{"formula": "amorphous In-Zn oxide (In:Zn = 1:5)", "case": "O atom (bonded to 3 In and 1 Zn at 2.05 to 2.29 Å), defect-free, quenched sample 5", "xc": "LAK on r2SCAN geometries", "remark": "such values missed their lab check; a learned potential made the glass", "electric quadrupole coupling constant C_Q of the O-17 nucleus [MHz]": 2.12}
{"formula": "amorphous phase of In-Ga-Zn-O with 3:1:1 cation stoichiometry", "case": "In atom (bonded to 5 O; 3.48 Å from the defect) at an O vacancy holding two H (charge 0; as two H on metals; the missing O was bonded to 2 In and 1 Ga; nearest metals In at 1.8 Å, Ga at 2.0 Å, In at 2.9 Å, Zn at 3.1 Å and In at 3.3 Å)", "xc": "r2SCAN", "remark": "not checked against measurements; a learned potential made the glass; includes a lasting rearrangement of the glass; with the core hole its sign may differ", "initial-state chemical shift of the In 1s binding energy from its mean in the defect-free film [eV]": -0.01, "initial-state In 1s core-level binding energy shift relative to the same atom in the defect-free structure [eV]": -0.15}